Within RPBE, the (11-21) surface plane of DyMgAg (P-62m, #189) (remark: on the MgAg side of (11−21), next to Ag, Dy and Mg) is found to have a ΔE‡(N₂* dissociation, RPBE) of 0.30 eV and a dissociative chemisorption energy of N₂ with fragments on neighbouring sites at the RPBE level of -2.20 eV.
The (210) surface plane of HfMoGe (Pnma, #62) was studied in RPBE (remark: on (210), next to Hf and Mo), where its ΔE‡(N₂* dissociation, RPBE) equals 0.86 eV and its dissociative chemisorption energy of N₂ with fragments on neighbouring sites at the RPBE level equals -1.35 eV.
The (0001) surface of Li2CuP (P63/mmc) was studied in RPBE (remark: on (0001), next to Cu, Li and P), where its ΔE‡(N₂* dissociation, RPBE) equals 3.97 eV, its dissociative adsorption barrier of gas-phase N₂ (RPBE) equals 3.81 eV, its dissociative chemisorption energy of N₂ with fragments on neighbouring sites at the RPBE level equals 2.29 eV and its DFT-RPBE transition state energy for dissociative chemisorption of N₂ equals 3.808 eV.
Within RPBE, the (001) surface plane of Ti₃Si₂ (P4/mbm, #127) (remark: on the Ti side of (001), next to Ti) is found to have a ΔE‡(N₂* dissociation, RPBE) of 0.20 eV and a dissociative chemisorption energy of N₂ with fragments on neighbouring sites at the RPBE level of -5.28 eV.